When Cs₂Ag₂BeP₂ (space group C2/m) is calculated with DD-r2SCANH with spin-orbit coupling, the theoretical VBM–CBM gap is 3.28 eV.
When Cs2MnBr2Cl4 (space group I4/mmm) is calculated with r2SCAN+U, the crystallographic density Dx is 3.62 g/cc and the ΔE vs. competing phases is 41 meV atom⁻¹.
We ran r2SCAN linear response on RbMnP (space group P4/nmm) (transition: Néel) and found that its linear-response Curie–Weiss temperature ΘCW is -2278 K and its magnon bandwidth from linear-response theory is 136 meV.
When KMn₂SbTe (space group I4mm) is calculated with r2SCAN+rVV10, the maximum altermagnetic spin splitting is 0.61 eV, the avg. altermagnetic splitting ΔE_avg is 0.255 eV and the altermagnetic (AM) stabilisation energy ΔE = min(E_non-AM) − min(EAM) is 3.5 meV per magnetic atom.
We ran DD-RSH-CAM on sodium peroxide (Na₂O₂) (space group P-62m) and found that its theoretical VBM–CBM gap is 7.38 eV.
When Ni₂PtZnAl₂ (space group P-3m1) (nonmagnetic calculation) is calculated with DFT (r2SCAN), the bulk modulus K is 182 GPa.
We ran DFT (r2SCAN) on Na₂Ag₂Ge (space group Fdd2) and found that its net spin moment is 0.00 μB per atom.
When Ruddlesden–Popper Cs₂PbI₂Cl₂ is calculated with DD-RSH-CAM with spin-orbit coupling, the theoretical Eg^dir − Eg (DD-RSH-CAM) is 0.00 eV.